Computed values

| crystal | symmetry | case | theory | result |
|---|---|---|---|---|
| CeYbSe3(011) | Cmcm | Se termination above Se, Se and Ce2Yb2 | r2SCAN+rVV10 | outer atoms move out from slab middle (Se) -0.22 Å |
| NiZn4(110) | I4/m | Zn termination above Zn and Ni | r2SCAN meta-GGA | outer atoms move out from slab middle (Zn) -0.25 Å |
| Zr4GeN2 | Cmcm | (001) surface, ending in half a plane of ZrGe over Zr | r2SCAN meta-GGA | outer atoms move out from slab middle (Ge) -0.13 Å; outer atoms move out from slab middle (Zr) -0.18 Å |
| Sr3SbP(100) | Pnma | 2 Sr termination above Sb | r2SCAN+rVV10 | outer atoms move out from slab middle (Sr) -0.49 Å |
| LaScF6 | Fm-3m | (100) surface, ending in F over LaScF4 | r2SCAN meta-GGA | outer atoms move out from slab middle (F) -0.05 Å |
| KAu(SO4)2(110) | C2/c | K termination above 2 O | r2SCAN meta-GGA | outer atoms move out from slab middle (K) -0.38 Å |
| YZnSn(0001) | P6_3/mmc | a half layer of Y termination above Sn | r2SCAN meta-GGA | outer atoms move out from slab middle (Y) -0.49 Å |
| ThBi2(100) | P4/nmm | ThBi2 termination above ThBi2 | r2SCAN+rVV10 | outer atoms move out from slab middle (Th) -0.36 Å; outer atoms move out from slab middle (Bi) 0.14 Å |
| Ba2ZnSi2O7 | C2/c | (110) surface, ending in O over O and Si | r2SCAN meta-GGA | outer atoms move out from slab middle (O) -0.23 Å |
| Sc2Se3 | C2/m | (131) surface, ending in Sc2Se3 over Sc2Se3 | r2SCAN meta-GGA | outer atoms move out from slab middle (Sc) -0.17 Å |
| LaCuZnP2(11-20) | P3m1 | LaCuZnP2 termination above LaCuZnP2 | r2SCAN meta-GGA | outer atoms move out from slab middle (Cu) -0.45 Å; outer atoms move out from slab middle (P) 0.03 Å; outer atoms move out from slab middle (La) -0.01 Å; outer atoms move out from slab middle (Zn) -0.39 Å |
| CaCu2Al5(103) | Immm | Cu termination above 2 Al | r2SCAN meta-GGA | outer atoms move out from slab middle (Cu) -0.23 Å |
| Ge4SeS3(001) | P-1 | 2 Ge termination above 2 S | r2SCAN+rVV10 | outer atoms move out from slab middle (Ge) -0.03 Å |
| Ba2PdAs2(001) | C2/m | Ba termination above As and Pd | r2SCAN+rVV10 | outer atoms move out from slab middle (Ba) -0.06 Å |
| RbHoSe2(10-14) | R-3m | Se termination above RbHo | r2SCAN+rVV10 | outer atoms move out from slab middle (Se) 0.02 Å |
| AgHg2InS4 | I-42m | (101) surface, ending in half a plane of Ag over S | r2SCAN+rVV10 | outer atoms move out from slab middle (Ag) -1.04 Å |
| γ-copper(II) molybdate(01-1) | P-1 | 3 O termination above 3 Mo | r2SCAN meta-GGA | outer atoms move out from slab middle (O) 0.03 Å |
| Ti4NbBi4(110) | I4/m | Bi termination above Ti | r2SCAN meta-GGA | outer atoms move out from slab middle (Bi) -0.03 Å |
| ilmenite-type cadmium metagermanate(0001) | - | Cd termination above 3 O | r2SCAN meta-GGA | outer atoms move out from slab middle (Cd) -0.41 Å |
| CaCo2Ge2 | I4/mmm | (103) surface, ending in Co over Ge | r2SCAN meta-GGA | outer atoms move out from slab middle (Co) -0.28 Å |
| CaN2 | I4/mmm | (110) surface, ending in CaN2 over CaN2 | r2SCAN meta-GGA | outer atoms move out from slab middle (Ca) -0.10 Å; outer atoms move out from slab middle (N) 0.02 Å |
| SrNi2Sb2(101) | I4/mmm | a half layer of Sr termination above Ni | r2SCAN meta-GGA | outer atoms move out from slab middle (Sr) -0.29 Å |
| NbWB3(131) | Cmcm | B termination above B and W | r2SCAN meta-GGA | outer atoms move out from slab middle (B) -0.06 Å |
| PuRh2Si2(103) | I4/mmm | Rh termination above Si | r2SCAN meta-GGA | outer atoms move out from slab middle (Rh) -0.25 Å |